Computed values

PBEsol predicts that Ta₂Th₂C₃ in C2/m has a B_0 of 178 GPa. r2SCAN gives TaSrRb₂O₃F₃ in R3m a B_0 of 69 GPa. r2SCAN+U gives Fe₅NiO₉ in P-1 a B_0 of 208 GPa. r2SCAN+rVV10 predicts that Al₇Ga₆MoSb₆As₇N in R3 has a B_0 of 69 GPa. r2SCAN predicts that Ta2C in Pbcn has a B_0 of 282 GPa. r2SCAN+rVV10 gives SnAl₃CdAs₅ in P2₁ a B_0 of 69 GPa. r2SCAN+rVV10 gives SnHgAg₂Te₄ in I-4 a B_0 of 44 GPa. r2SCAN predicts that WLa₃O₆Cl₃ in P6₃/m has a B_0 of 98 GPa.